Computed values

## 4H-SiC, defect pair of F at an interstitial site and O substituting for C, 4H polytype, charge 0, spin 1/2, on the quasi-cubic site of C, about Cs symmetry, nucleus: F with 2 Si at 1.67 to 1.98 Å, part of the defect, 1.98 Å from the atom with the most spin
DD-PBE0 on HSE06 geometries results
isotropic ¹⁹F hyperfine coupling a: 492 MHz
axial ¹⁹F hyperfine coupling b (A∥ = a + 2b): 7.95 MHz
net spin on the atom (in its Voronoi cell): 0.020 electrons

## the gas-phase reaction AsMe2(NEt2) → AsMe2 + NEt2
a collision-limit estimate on ωB97M(2)//PBE0-D3(BJ) results
remark: not checked against measurements
log10 of an upper bound on the high-pressure rate constant in s⁻¹ (200 °C): -7.0
log10 of an upper bound on the high-pressure rate constant in s⁻¹ (300 °C): -2.3
log10 of an upper bound on the high-pressure rate constant in s⁻¹ (400 °C): 0.9

## reaction SiI₃(g) → SiI₂(g) + I(g)
B2GP-PLYP-D3(BJ)//ωB97X-D3(BJ) results
remark: not checked against measurements
bond dissociation energy at 0 K: 1.63 eV

## the gas-phase dissociation NiCl(OH) → Ni(OH) + Cl
ωB97M-V//ωB97X-D3(BJ) results
remark: not checked against measurements
bond dissociation energy at 0 K: 4.19 eV

## 8-formula-unit anatase TiO₂ supercell with 7 Ge substituted for Ti, one quasi-random cell, stress-free, space group P-42m, the ideal anatase cell's axes a ≤ b
DFT (LDA) results
remark: the same calculation in PBEsol on the r2SCAN+rVV10 structure missed its lab check
optical permittivity along a: 4.22
optical permittivity along b: 4.22
optical permittivity along c: 4.29

## Si₃₂P₄O₇₄ model of phosphosilicate glass with one phosphorus atom per eight silicon atoms, reaction P-O + HCl → P-Cl + H-O of one molecule with one P-O bond, at one 1.58 Å bond picked for a low product, with the attacked P bonded to 4 O, and the leaving O to 1 P and 1 Si at an angle of 143° to the bond
PBE0-D3(BJ) on r²SCAN+rVV10 geometries results
remark: not checked against measurements; the glass is a bond-switching model
energy of the molecule beside the bond before it reacts (relative to the free gas and the empty glass): -0.08 eV

## an extra Al atom in hydrogenated amorphous silicon carbide (SiC:H) with 42% H, charge 0, mean over cells
DFT-r2SCAN results
remark: the glass is a bond-switching model
net spin moment (at the transition state of migration): 1 μB
distance from Al to its nearest atom (at the transition state of migration): 1.77 Å
strain energy of the glass (at the transition state of migration): 3.92 eV

## rutile phase of TiO₂, (101) film strained 50% of the way to the lattice of IrO2, space group P21/c, the ideal rutile cell's axes, single domain at 0 K and fixed strain
DFT-PBEsol results
remark: the same calculation in r2SCAN+rVV10 missed its lab check; functionals disagree over twofold along one direction; undoped rutile TiO2 comes out much too soft
lowest principal static permittivity: 285
middle principal static permittivity: 410
highest principal static permittivity: 920

## hydroxylated (101) face of α-cristobalite SiO₂ with 4.9 OH nm⁻² present as single silanols, band of the bend of OH bonded to Si (the 3rd highest in wavenumber of 3 such; 3 modes per cell) at the reacting site before the step Hf-O-H* + HfCl4 → Hf-O-HfCl3* + HCl (earlier: HfCl4 binds at O-H and loses Cl as HCl, then H2O replaces the grafted group's Cl with OH, releasing HCl (three times)), 1.6 nm² cell
r²SCAN+rVV10 results
remark: not checked against measurements; less sure, as it couples to atoms that were held
infrared intensity (per cell, field normal to the surface): 45 km/mol

## amorphous Si3N4 with 4.3 NH2 and 4.3 NH per nm², band of the N-H stretch of hydrogen-bonded NH bonded to two Si (2 modes per cell), 1.2 nm² cell
DFT-PBEsol results
remark: not checked against measurements; one small patch, and a learned potential made the glass; rough, from few k-points
infrared intensity (per cell, summed over both in-plane directions): 1300 km/mol

## wurtzite GaN containing 33.3 at.% lanthanum relative to total cations, (0001) film at -2% biaxial strain, one quasi-random Ga32La16N48 cell, single domain
DFT-PBEsol results
remark: not checked against measurements
elastic constant C11: 182 GPa
elastic constant C12: 105 GPa
elastic constant C13: 94 GPa
elastic constant C33: 219 GPa
elastic constant C44: 33 GPa

## the reaction MoO(C6H6)* → Mo(C6H6)* + O* on Mo(321)
harmonic transition-state theory on r²SCAN+rVV10//rev-vdW-DF2 results
remark: the same calculation in rev-vdW-DF2 missed its lab check on barriers; only an estimate, as no saddle converged
log10 of the forward rate constant in s⁻¹ (200 °C): 4.6
log10 of the forward rate constant in s⁻¹ (300 °C): 6.1
log10 of the forward rate constant in s⁻¹ (400 °C): 7.1
log10 of the backward rate constant in s⁻¹ (300 °C, per site at unit coverages): 8.1

## amorphous SnO2
DFT-HSE06 results
remark: a learned potential made the glass; not checked against measurements
share of the lowest empty state on Sn: 44 %
share of the lowest empty state on O: 56 %

## Sb in place of one Nb atom 0.7 Å below the Si-terminated NbSi2(10-12) surface, Sb relaxes off the site
BEEF-vdW on rescaled rev-vdW-DF2 geometries results
remark: the same calculation in rev-vdW-DF2 missed its lab check on pure metals; reference state: metastable, as a structure with a displaced host atom lies lower
segregation energy (from the like site 4.1 Å deep, negative if this site is favored): -3.76 eV

## Al(C2H5)3 adsorbed on Al-terminated θ-CuAl2(001) precovered with 1.1 dmap per nm², 1.83 nm² cell, dmap: 1-dimethylamino-2-propoxide
RPBE//rev-vdW-DF2 results
remark: the same calculation in rev-vdW-DF2 missed its lab check on clean surfaces; it may split as it lands
adsorption energy (negative if bound): 0.08 eV

## hexagonal La2O3 in P-3m1, Mn on La's site, net spin 3 μB at charge +1 and 4 μB at charge 0, in a metastable form at charge 0
DFT-r2SCAN results
remark: one charge is never the lowest (negative U); this method missed its lab check
transition level above valence band (+1/0): 1.49 eV
transition level below conduction band (+1/0): 2.74 eV

## pair of neutral Cu and Ir atoms in vacuum, lowest electronic state found, relative to the separate atoms
scalar-relativistic LDA results
remark: not checked against measurements; lacks spin-orbit coupling, which matters here
interaction energy (1.6 Å apart): 5.097 eV
interaction energy (1.8 Å apart): -0.650 eV
interaction energy (2 Å apart): -2.840 eV
interaction energy (2.2 Å apart): -3.355 eV

## gas-phase dissociative electron attachment e⁻ + c-C5H10 → C5H9⁻ (SMILES [CH]1CCCC1) + H, parent molecule: cyclopentane
ωB97M-V//ωB97X-D3(BJ) results
remark: not checked against measurements
thermochemical threshold energy at 0 K: 4.26 eV

## O-vacancy defect in a-In-Ga-Zn-O of metal composition In:Ga:Zn = 2:1:3 (atomic)
DD-PBE0 results
remark: a learned potential made the glass; not checked against measurements; leaves out sites that trap nothing; some of its traps are shallow in r2SCAN, and may ionise in a larger cell
standard deviation over sites of the transition level (+2/0): 0.37 eV
standard deviation over sites of the transition level (+2/0, after any downhill hop at each charge): 0.30 eV
standard deviation over sites of the transition level (+2/0, with both charges kept at one site): 0.30 eV

## tetragonal (P42/nmc) Hf0.5Zr0.5O2 with La on 3.12% of the cation sites, Ga on 3.12% of the cation sites and compensating vacancies on 1.56% of the O sites, stress-free, one quasi-random Hf15Zr15LaGaO63 cell
r²SCAN+rVV10 results
volume per cation site: 33.52 Å³

## aqueous conversion of [Sb(C4H4O6)(OH)(H2O)] (seesaw, singlet, ligand bound by 1 alcohol O and 1 carboxyl O, protonated at alcohol O and carboxyl O) to [Sb(C4H3O6)(H2O)] (seesaw, singlet, ligand bound by 2 alcohol O and 1 carboxyl O, protonated at carboxyl O), balanced by liquid water; ligand, in any protonation state: L-tartrate
LC-ωPBE-D3(BJ)/SMD//B3LYP-D4 with no outer waters results
remark: not checked against measurements
standard Gibbs energy change at 25 °C: 7.4 kJ/mol

## amorphous InGaZnO₄ with a low mass density of 5.24 g cm⁻³, Zn atom (bonded to 4 O; 3.09 Å from the defect) at an O vacancy holding one H (charge -1; as H on metal; the missing O was bonded to 2 Ga and 1 Zn; nearest metals Ga at 1.8 Å, Ga at 1.9 Å, Zn at 2.4 Å, Zn at 3.1 Å and Zn at 3.3 Å)
LAK on r²SCAN geometries results
remark: such values missed their lab check; a learned potential made the glass; metals trap two of the electrons, and in HSE06 such forms are almost never as stable as charge +1
quadrupole coupling C_Q of ⁶⁷Zn: 28.5 MHz

## the gas-phase dissociative electron attachment e⁻ + MoO2MeCl → MoO2Cl + CH3⁻
CCSD(T)//ωB97X-D3(BJ) results
remark: not checked against measurements; some of this molecule's thresholds have a large triples correction
thermochemical threshold energy at 0 K: 2.92 eV

## wurtzite BeO containing 25 at.% magnesium relative to total cations, stress-free, one quasi-random Be36Mg12O48 cell, single domain
DFT (LDA) results
remark: not checked against measurements
piezoelectric constant d33: 6.9 pm/V
piezoelectric constant d31: -3.1 pm/V
piezoelectric constant d15: -2.6 pm/V
piezoelectric constant d33,f of a clamped film (along c): 4.51 pm/V